{"formula": "monoclinic GeIrNiSi", "sg": "Pm, monoclinic", "xc": "PET-OMat-S (machine-learned potential)", "bulk modulus B_0 [GPa]": 165}
{"formula": "monoclinic Pd3Ru2NiSi3 (palladium ruthenium nickel silicide)", "sg": "Pm, monoclinic", "xc": "SevenNet-l3i5 (machine-learned potential)", "bulk modulus B_0 [GPa]": 217}